We ran HSE on a SrCaZn2Si2(11-20) slab (P-3m1, trigonal) (4.2 Å thick) and found that its calculated bandgap is 0.3 eV.
We ran DFT-LDA on Zr2CuSi4 (Cmcm) and found that its calculated bandgap is 0.0 eV.
We ran HISS on NiAgCu2 (I4/mmm, tetragonal) and found that its calculated bandgap is 0.0 eV.
We ran HSE on a Ta6Mo5Co(001) slab (Immm, orthorhombic) (13.5 Å thick) and found that its calculated bandgap is 0.0 eV.
We ran HISS+SOC on SrMg2O3 (Immm) and found that its calculated bandgap is 6.0 eV.
We ran HSE on La4Zn4SiGe3 (C2, monoclinic) and found that its calculated bandgap is 0.0 eV.
We ran HSE on a ScZrSnC(11-20) slab (P-6m2, hexagonal) (5.0 Å thick) and found that its calculated bandgap is 0.0 eV.
When the (010) surface of CrIr5 (Cmmm) (11.4 Å film) is calculated with HSE, the calculated bandgap is 0.0 eV.
We ran HSE on Ag6Cu (Immm, orthorhombic) and found that its calculated bandgap is 0.0 eV.
We ran PBEsol+DMFT on Mn3Cr2Fe3Co3Si5 (R3m, rhombohedral) and found that its calculated bandgap is 0.0 eV.
When Sr4Te3 (C2/m, monoclinic) is calculated with HSE, the calculated bandgap is 0.0 eV.
We ran HSE12s on a W3RuIr2(101) slab (P4/mmm, tetragonal) (10.7 Å thick) and found that its calculated bandgap is 0.0 eV.